Computed values

[transition-state theory on CCSD(T)//PBE0-D3(BJ)] gas-phase reaction AlH3 + NH3 → AlH2(NH2) + H2 (remark: not checked against measurements; the barrier from the reactants' complex may be much higher): lg(k′/s⁻¹) at 200 °C and 100 Pa coreactant partial pressure, pseudo-first-order = 2.4, lg(k′/s⁻¹) at 300 °C and 100 Pa coreactant partial pressure, pseudo-first-order = 2.6, lg(k′/s⁻¹) at 400 °C and 100 Pa coreactant partial pressure, pseudo-first-order = 2.7
[LAK on r2SCAN geometries] amorphous In-Ga oxide (In:Ga = 1:1), Ga atom (neighbours O at 1.81, 1.82 and 1.86 Å; H at 1.58 Å; nearest metal Ga at 2.88 Å; 1.58 Å from the defect) at an O vacancy holding one H (charge -1; as H on metal; the missing O was bonded to 3 In and 1 Ga; nearest metals In at 2.0 Å, Ga at 2.1 Å, In at 2.2 Å, In at 2.4 Å and Ga at 3.2 Å) (remark: such values missed their lab check; a learned potential made the glass; it may ionize in a larger cell; metals trap two of the electrons, and in HSE06 such forms are almost never as stable as charge +1): nuclear quadrupole coupling constant C_Q of ⁷¹Ga = -8.8 MHz, quadrupole asymmetry parameter η = 0.41
[r2SCAN+rVV10] single Bi adatom on a free-standing pristine InSe monolayer (remark: not checked against measurements; assumes that the spin changes freely): energy barrier for passing through the monolayer from the landing site = 1.69 eV
[r2SCAN+rVV10] clean molybdenum (110) surface, reaction MoO2Cl2 → MoO2Cl* + Cl* at a full inhibitor layer of 1,3-dimethylimidazol-2-ylidene (bound by IMe → C5H7N2* + ½ H2; 2.6 per nm²), lateral cell area: 1.54 nm² (remark: not checked against measurements; the inhibitors move aside, over an unknown barrier): reaction energy to the adsorbed products, relative to the separated reactants = -3.55 eV
[r2SCAN+rVV10//rev-vdW-DF2] the reaction Co(PF3)2* → Co(PF3)* + PF3* on Al/Co-terminated CoAl(110) (remark: this method puts whole depositions too far uphill; the energy of spin polarization is rev-vdW-DF2's; the slab's lower magnetic state isn't used): ΔEr (each adsorbed species calculated separately) = -0.58 eV
[r2SCAN+rVV10] wurtzite AlN with 16.7% Ca and 16.7% Si on the cation sublattice, (0001)-oriented film at -3% biaxial strain, single Al32Ca8Si8N48 special quasirandom structure: average AIM (Bader) charge of Al = 2.49 e, average AIM (Bader) charge of Ca = 1.41 e, average AIM (Bader) charge of Si = 3.15 e, average AIM (Bader) charge of N = -2.42 e
[ωB97M-V/SMD//B3LYP-D4] the aqueous cleavage of the Ge-Cl bond of Ge(OH)3-Cl by acid hydrolysis with H3O⁺, 3 further explicit waters, etchant at 1 mol/L, associative path (remark: this method missed its lab check; probably too high, as the hydronium must stay beside the bond): gas-phase electronic term ΔE‡_gas of the Gibbs energy of activation at 25 °C = 110.5 kJ/mol, continuum solvation component of the Gibbs free energy barrier at 25 °C = -109.1 kJ/mol, contribution of the zero-point energy change to the free energy of activation at 25 °C = 15.3 kJ/mol, thermal enthalpy part of the Gibbs energy barrier at 25 °C = -7.8 kJ/mol, ΔG‡ − ΔH‡ at 25 °C (entropic term, −TΔS‡) = 68.6 kJ/mol
[transition-state theory on rev-vdW-DF2//r2SCAN+rVV10] clean copper (111) surface, reaction Hf(NMe2)4 → Hf(NMe2)3* + NMe2* (Hf(NMe2)4 = tetrakis(dimethylamido)hafnium) at a full inhibitor layer of hexanethiol (bound by HexSH → C6H13S* + ½ H2; 6.1 per nm²), less one molecule per cell,, 10 Pa gas pressure, 1.48 nm² cell (remark: not checked against measurements; a surface atom is drawn up, over an unknown barrier; from a constrained structure, not a true saddle; its electronic state is in doubt; the final products' energy is unknown; with estimated vibrations): log10(r_net / s⁻¹) per site at 150 °C, competing reactions neglected = -50.7, log10(r_net / s⁻¹) per site at 250 °C, competing reactions neglected = -42.0, log10(r_net / s⁻¹) per site at 350 °C, competing reactions neglected = -36.1
[r2SCAN+rVV10] monoclinic Hf0.5Zr0.5O2, space group P21/c, film constrained in plane to the (011) net of the polar phase, biaxially strained by -1%, own lowest-energy orientation, alloy modeled by one Hf16Zr16O64 SQS (remark: not checked against measurements): shortest axis of the pseudocubic unit cell = 5.116 Å, intermediate pseudocubic lattice constant = 5.198 Å, longest pseudocubic lattice constant = 5.391 Å
[B2GP-PLYP-D3(BJ)//ωB97X-D3(BJ)] the gas-phase dissociative electron attachment e⁻ + Rh(NMe2)3 → Rh(NMe2)2⁻ + NMe2 (remark: not checked against measurements; a ground state's spin is unsure): thermochemical onset at 0 K = 1.88 eV
[rev-vdW-DF2//r2SCAN+rVV10] amorphous-phase AlOF, reaction Al* + 3 F* + SiH4(g) → Al vacancy + AlHF2(g) + SiH3F(g) at a top Al atom (originally bonded to 4 F and 2 O), after surface restructuring, in a cell of 1.39 nm² (remark: r2SCAN+rVV10 missed its lab check on which materials etch; one site of one small amorphous model): energy change of the overall reaction per etched atom = 5.09 eV
[LAK on r2SCAN geometries] amorphous 5:1:6 indium-gallium-zinc oxide, H atom (neighbours Zn at 1.60 Å (which has 3 O), Zn at 1.71 Å (4 O); nearest O at 2.40 and 2.81 Å) at interstitial H (charge -1; as H on metal; nearest metals Zn at 1.6 Å, Zn at 1.7 Å, In at 2.7 Å, In at 3.4 Å and Ga at 3.6 Å) (remark: such values missed their lab check, which had only other elements; a learned potential made the glass; usually not the lowest form at this charge; includes a lasting rearrangement of the glass): NQCC C_Q for ²H = 0.052 MHz, quadrupole asymmetry parameter η = 0.85
[B2GP-PLYP-D3(BJ)//ωB97X-D3(BJ)] the gas-phase dissociative ionization e⁻ + SiMe2(NC4H8) → SiMe(NC4H8)⁺ + CH3 + 2 e⁻, ligand: pyrrolidino (remark: not checked against measurements): thermochemical onset at 0 K = 9.33 eV
[PBEsol ΔSCF on r2SCAN+rVV10 geometries] Ru(0001) surface with a 1/4 ML p(2×2) oxygen adlayer in hcp hollow sites, surface Ru atom (bonded to H and 9 Ru, and to Si of the adsorbate; 1.1 Å below the adsorbate-free surface's top heavy atom; one of 4 alike) beside reacted Si2H6 (split into 2 × SiH2 (on O and Ru) and 2 × H (on Ru)), adsorbate coverage of 0.99 per nm² (remark: its lab check passed, but had no case like this; other products may be lower): Ru 3d5/2 XPS peak position on a Fermi-referenced binding-energy scale calibrated with one measured line = 279.73 eV, Ru 3d5/2 binding energy shift relative to the substrate peak = -0.26 eV
[transition-state theory on optB88-vdW//r2SCAN+rVV10] methyl-terminated amorphous SiO2 with residual OH (2.8 Si-CH3 and 1.4 OH per nm²), a model of SiOCH, reaction O-H* + HfCl4 → O-HfCl3* + HCl at a full inhibitor layer of bis(dimethylamino)dimethylsilane (bound by SiMe2(NMe2)2 + H* → SiC4H12N* + C2H7N; 0.7 per nm²), 10 Pa gas pressure, 1.45 nm² cell (remark: not checked against measurements; one patch of a glass that a learned potential made; the slab may have a lower form; with estimated vibrations): log10(r_net / s⁻¹) per site at 150 °C, competing reactions neglected = -0.1, log10(r_net / s⁻¹) per site at 250 °C, competing reactions neglected = -0.1, log10(r_net / s⁻¹) per site at 350 °C, competing reactions neglected = -0.1
[DFT (PBEsol)] diamond-cubic Ge (Fd-3m, No. 227), Au at an interstitial site, minimum-energy geometry along the jump path (remark: the same calculation in r2SCAN missed its lab check): lowest principal elastic dipole moment at charge +1 and EF = Ev (positive sign: defect expands the lattice) = 8.0 eV, intermediate principal value of the elastic dipole tensor (positive = expansive) for charge state +1, Fermi level at the VBM = 10.7 eV, most positive principal value of the elastic dipole tensor for charge state +1, Fermi level pinned at the VBM (positive for an expansive defect) = 10.7 eV
[HSE06 ΔSCF on r2SCAN+rVV10 geometries] hydroxylated monoclinic HfO2(-111), with 2.3 terminal OH and 2.3 bridging OH per nm², O atom (in C2H3O2; bonded to C, and to Hf of the surface; one of 2 alike) of reacted acetic acid (split into C2H3O2 (on Hf) and H (on O)), coverage 0.76 per nm² (remark: its lab check passed, but had no case like this; other products may be lower): O 1s core ionization energy (relative to the vacuum level of the surface with no adsorbate, calibrated using one experimental peak) = 537.21 eV, O 1s binding energy shift relative to the substrate peak = 2.01 eV
[LAK on r2SCAN geometries] low-density a-InGaZnO4 model with ρ = 5.53 g·cm⁻³, H atom (neighbours Ga at 1.58 Å (which has 3 O), In at 2.35 Å (4 O); nearest O at 2.51 and 2.53 Å) at an O vacancy holding one H (charge +1; as H on metal; the missing O was bonded to 1 In, 2 Ga and 1 Zn; nearest metals Ga at 1.7 Å, In at 2.5 Å, Ga at 2.6 Å, Zn at 2.7 Å and Ga at 3.4 Å) (remark: such values missed their lab check, which had only other elements; a learned potential made the glass): NQCC C_Q for ²H = 0.068 MHz, quadrupole asymmetry parameter η = 0.29
[r2SCAN+rVV10//rev-vdW-DF2] an adlayer of SiF on Si-terminated PtSi(011) (axes b < a < c), 1.58 nm² cell (remark: not checked against measurements): adlayer energy of formation normalized per adsorbate, 0.6 adsorbates per nm², reference gases HF, SiH4 and H2 = -1.48 eV, adlayer energy of formation normalized per adsorbate, 2.5 adsorbates per nm², reference gases HF, SiH4 and H2 = -1.64 eV, adlayer energy of formation normalized per adsorbate, 7.6 adsorbates per nm², reference gases HF, SiH4 and H2 = -1.61 eV, adlayer energy of formation normalized per adsorbate, 10.1 adsorbates per nm², reference gases HF, SiH4 and H2 = -1.51 eV, adlayer energy of formation normalized per adsorbate, 11.4 adsorbates per nm², reference gases HF, SiH4 and H2 = -1.37 eV, adlayer energy of formation normalized per adsorbate, 12.0 adsorbates per nm², reference gases HF, SiH4 and H2 = -1.29 eV
[r2SCAN+rVV10] fluorinated monoclinic ZrO2(001), with 7.5 bridging F per nm², after adsorbing 3.7 HF per nm², lateral cell area of 1.07 nm² (remark: from a provisional projection): average ICOHP of intact back bonds to F and O before modification, for surface Zr that bonds to 1 added F = -4.61 eV, mean ICOHP of the retained back-bonds between surface Zr bound to 1 newly introduced F and its F and O neighbours, following modification = -3.76 eV
[B3LYP-D4/C-PCM] second transition state in the aqueous oxidation of the Ge-Si bond of GeH(SiH3)(OH)-SiH3 (a cluster model of SiGe) by H2O2, 3 further explicit waters, etchant at 1 mol/L, multistep oxidation; at this point: Ge-Si breaks: Ge–Si(leaving group) distance = 2.627 Å, imaginary-mode frequency νi (magnitude) = 155 cm-1
[HSE06 on r2SCAN+rVV10 geometries] m-Hf0.5Zr0.5O2 (001) slab in vacuum (P21/c, 6 cation layers), Hf and Zr occupying alternate planes, O adatoms in a peroxide configuration, 2 per side per 27 Å² surface cell (remark: not checked against measurements): specific surface energy (mean of both faces, relative to the crystal and free O2 at 0 K) = 2.07 J m-2, excess energy over the bulk monoclinic (P21/c) polymorph and free O2 molecules at 0 K = 572.5 meV per cation, energy of the parent bulk crystal relative to the bulk monoclinic (P21/c) phase = 0.1 meV per cation, ΔE per O added as peroxide (from bare film + O2, ΔE < 0 favourable) = 0.438 eV, magnitude of the vacuum-level offset between the two faces = 0.03 eV, shift in bulk-based ionization potential from the bare-slab value (averaged over both surfaces) = 1.26 eV
[rev-vdW-DF2] (CH3)3CN* on Al-terminated Al3Ta(110): closest N(ads)–Al(surf) contact = 1.87 Å, closest N(ads)–Ta(surf) contact = 2.45 Å, maximum C-C bond length within the adsorbate = 1.54 Å, carbon–nitrogen bond length in the adsorbate = 1.50 Å
[ωB97M-V/C-PCM//B3LYP-D4] H3O⁺-assisted hydrolysis of In(OH)F(H2O)–NHIn(OH)2(H2O) (a cluster mimicking InN) at the In–N bond in water, explicit solvation by 3 extra waters, 1 molar etchant, hydrolytic mechanism (remark: this method missed its lab check; the change with temperature is unreliable; the metal has fewer neighbors than in many solids, so may react far more easily than its film; the metal may hold too few waters; ωB97M-V's barriers on metals are below measured ones; forms with a further bridge, which can be much lower, were left out): log10 of the pseudo-first-order Eyring rate constant per bond in s⁻¹ at 80 °C and 1 mol/L etchant = 0.8, log10 of the pseudo-first-order Eyring rate constant per bond in s⁻¹ at 160 °C and 1 mol/L etchant = 3.0